Simulation summary

With optPBE-vdW, we obtain for Ba2Au4AgSi3 (C222) a density of states within about 0.4 eV of the Fermi energy of 0.406 states/eV per atom.
With rMS-RPBEl, we obtain for NiSbO4 (I41md) a net magnetic moment μ of 0.17 μ_B/atom.
With SevenNet-l3i5 (machine-learned potential), we obtain for aluminum-site manganese in CaF2-type PtAl2 (1-in-16 replacement) a ΔE_sub of 1.42 eV.
Calculations on iron-site silver in L21 Co2FeAl (1-in-8 replacement) with r²SCAN yield a ΔE_sub of 2.56 eV.
Calculations on titanium-site arsenic in C11b Ti2Pd (1-in-18 replacement) with PBEsol yield a ΔE_sub of -0.49 eV.
Calculations on tellurium-site bismuth (next to 3 Ti) in TiPtTe4 (P-3m1) (1-in-16 replacement) with HISS (remark: doubtful) yield a density of states within about 0.4 eV of the Fermi energy of 0.166 states/eV per atom.
With r²SCAN, we obtain for a neutral palladium-on-molybdenum antisite in MoPt6Pd (P4/mmm) (32-atom simulation cell) a density of states within about 0.4 eV of the Fermi energy of 1.029 states/eV per atom.
With r²SCAN, we obtain for Hf2VN2 (C2/m) a Debye temperature from elastic constants of 509.9 K.
Calculations on a CoNi3(10-10) slab (R-3m) (film 4.9 angstroms in thickness) with PBEsol yield a net magnetic moment μ of 0.98 μ_B/atom.
With HSE06, we obtain for Ta4CoP (P4/mcc) a density of states within about 0.4 eV of the Fermi energy of 0.430 states/eV per atom.
With PET-OMat-S (machine-learned potential), we obtain for Hf4GeSi (P4/mcc) a second-order elastic constant C44 of 106.7 GPa, a ν_VRH of 0.227, a longitudinal wave speed cL in a polycrystal of 4.619 km/s, an aggregate shear-wave velocity VS of 2.744 km/s and a Debye temperature from elastic constants of 338.5 K.
Calculations on a neutral missing chlorine atom in TiClI2 (Ama2) (32-atom simulation cell) with rVV10 yield a density of states within about 0.4 eV of the Fermi energy of 0.849 states/eV per atom, a spin polarisation near the Fermi level of 24.25 %, a total spin moment per cell of 1.651 Bohr magnetons and a maximum spin magnetic moment on a single atom of 0.292 Bohr magnetons.
Calculations on Hf4Ti8BiSb3 (Cm) with r²SCAN yield a density ρ of 8.797 g cm⁻³, an average nearest-neighbor distance ⟨dNN⟩ of 2.840 Å, an a of 7.891 Å, a b lattice parameter of 7.896 Å, a lattice parameter c of 10.31 Å and a β angle of the conventional unit cell of 101.0 °.
Calculations on silicon-site tin (next to 6 Pt and 3 Ti) in Ti3Pt4Si4 (C2/m) (1-in-12 replacement) with r²SCAN yield a density of states within about 0.4 eV of the Fermi energy of 0.499 states/eV per atom.
With r2SCAN-L, we obtain for an ordered Cs0.5Na0.5CdSb(11-20) slab (P-3m1) (film 9.7 angstroms in thickness) (remark: doubtful: it includes the strain energy of another functional's geometry) a γ_surf of 0.26 J/m².
With HSE06, we obtain for a neutral missing oxygen atom (next to 1 Hf and 2 V) in ordered V2Hf0.5Ti0.5O5 (Amm2) (48-atom simulation cell) a mean outward relaxation of the nearest neighbours around the defect of -0.029 Å and a max. displacement of host atoms of 0.153 Å.